Simulation summary

[r2SCAN on r2SCAN+rVV10 geometries] bare Mo(110), surface Mo atom (bonded to 10 Mo, and to 2 C of the adsorbate; 0.2 Å above the adsorbate-free surface's top heavy atom) beside intact adsorbed benzotriazole, coverage 0.89 per nm²: ground-state Bader charge of Mo = 0.25 e, Bader atomic charge q(Mo) in the core-hole final state, hole charge counted = -0.21 e